Computed values

DFT (r2SCAN) run on GaHfMgO6Sc (No. 146), NSP calculation finished: density ρ = 6.25 g/cc, atomization energy per atom = 6.36 eV per atom
PBEsol+DMFT at 600 K with a fixed double counting, paramagnetic run on CMn2N (No. 115), double counting: fixed, bands: pbesol, kelvin: 600 finished: gap in the paramagnetic DMFT spectral function = 0.0 eV, DFT+DMFT mass enhancement factor = 4.07, Sommerfeld parameter γ per f.u. in dynamical mean-field theory (DMFT) = 84.0 mJ/(mol K²), largest dynamically screened local magnetic moment along a single axis in the paramagnetic phase (DMFT) = 1.64 μ_B, highest DMFT-calculated instantaneous local moment along the quantization axis = 2.47 μ_B
DFT (r2SCAN) run on Ca5Ni9 (No. 160), (0001) surface finished: surface energy γ = 1.02 J/m²
DFT (r2SCAN) run on La2NiTcO6 (P21/c) finished: E_f = -2.67 eV per atom
DFT (r2SCAN) run on BOs4Re3W2 (No. 194), NSP calculation finished: E_f = 0.01 eV per atom
r2SCAN+rVV10 run on Cs10Sn4Te3 (No. 121) finished: E_f = -0.81 eV per atom
DFT (r2SCAN) run on marcasite-type NiSe2 finished: net magnetic moment μ = 0.00 Bohr magnetons per atom
r2SCAN+rVV10 run on InReS3 (No. 2) finished: E_f = -0.67 eV per atom
DFT (r2SCAN) run on CaRhAl (Pnma) finished: density ρ = 4.86 g/cc, atomization energy per atom = 4.41 eV per atom, total density of states (TDOS) at E_F = 0.481 per eV per atom
DFT (r2SCAN) run on BCoMn (No. 69) finished: net magnetic moment μ = 0.63 Bohr magnetons per atom
r2SCAN+U+rVV10 run on Fe14O19(OH)4·2H2O (No. 5) finished: max. atomic moment = 3.91 μ_B, magnetization = 0.00 T, E(lowest non-FM order) − E(FM) = -254.4 meV per magnetic atom
r2SCAN+rVV10 run on AsLaS (No. 62) finished: bulk modulus B = 79 GPa
DFT (r2SCAN) run on Ba2NiAs2 (Pbam) finished: E_f = -0.96 eV per atom
r2SCAN+rVV10 run on AlS3Ti (No. 12) finished: density ρ = 3.14 g/cc, energy above the lowest-energy combination of other phases = 35 meV per atom, atomization energy per atom = 5.01 eV per atom, total density of states (TDOS) at E_F = 0.27 per eV per atom
G0W0@HSE06 run on AgF12Ga2Mg2NO (No. 8) finished: minimum direct energy gap E_g from HSE06-based G₀W₀ = 6.45 eV, minimum direct gap minus fundamental gap (G0W0 on HSE06) = 0.00 eV
DFT (r2SCAN) run on C2V3 (No. 12) (remark: the magnetic order is undecided) finished: max. atomic moment = 0.25 μ_B, magnetization = 0.06 T, modulus of the electron spin polarization P(E_F) = 11 %, E(lowest non-FM order) − E(FM) = 1.5 meV per magnetic atom
DFT (r2SCAN) run on H2Se3Ti3 (No. 189) finished: G-modulus = 79 GPa, modulus of elasticity = 193 GPa
r2SCAN+U run on CuMnO4Sb (No. 74) finished: density ρ = 5.78 g/cc, energy above the lowest-energy combination of other phases = 118 meV per atom, total density of states (TDOS) at E_F = 0.02 per eV per atom
DFT (r2SCAN) run on Fe9Si (I41/a) finished: density ρ = 7.62 g/cc, energy above the lowest-energy combination of other phases = 0 meV per atom, atomization energy per atom = 4.77 eV per atom, total density of states (TDOS) at E_F = 0.45 per eV per atom; vs observed: Fe0.9Si0.1 (disordered bcc solid solution, Im-3m): density = 7.55 g/cm³ (298 K, approximate value)
PBEsol+DMFT at 600 K with a fixed double counting, paramagnetic run on V4Pd3Cu (C222), double counting: fixed, bands: pbesol, kelvin: 600 finished: gap in the paramagnetic DMFT spectral function = 0.0 eV, DFT+DMFT mass enhancement factor = 2.39, Sommerfeld parameter γ per f.u. in dynamical mean-field theory (DMFT) = 114.4 mJ/(mol K²), largest dynamically screened local magnetic moment along a single axis in the paramagnetic phase (DMFT) = 1.51 μ_B, highest DMFT-calculated instantaneous local moment along the quantization axis = 2.38 μ_B
r2SCAN+rVV10 run on Cr2O9Te2 (No. 15) finished: volume = 10.7 Å^3/atom
hybrid DFT (HSE06) run on Mo5O12 (Pbcn) finished: calculated energy band gap = 2.08 eV
the RPA on a second structure type (on r2SCAN's orbitals) run on AgBr (No. 216), type: rock salt finished: RPA total energy of the NaCl-type polymorph relative to this structure = -50 meV per atom, absolute value of the energy difference with respect to the NaCl-type structure in the random-phase approximation = 50 meV per atom
DFT (r2SCAN) run on Al2B2N4OZn (No. 4) finished: E_f = -1.49 eV per atom